When Si on Hf's site next to interstitial O in monoclinic HfO2 (P21/c) (charge +1, spin 1/2, about C1 symmetry) is calculated with r2SCAN on HSE06 geometries, the summed spin population Σρ(Hf) is 0.00 electrons, the summed spin population Σρ(O) is 1.01 electrons and the summed spin population Σρ(Si) is -0.01 electrons.